r2SCAN+rVV10 with HSE06 band edges predicts that orthorhombic Ca₃Ti₂O₇(100) contacted by orthorhombic YGe₃(010) (remark: this method failed a lab check: a barrier's change between two metals on one substrate) has a barrier height ΦBn of 0.181 eV and a barrier height ΦBp of 3.85 eV.